DFT results

| crystal | symmetry | case | theory | remark | E_vac − E_CBM [eV] |
|---|---|---|---|---|---|
| AlTiSiN | P63mc | (10-10) surface, 4.9 Å film | DFT-r2SCAN | doubtful: a label or description may not fit the structure that was computed | 3.77 |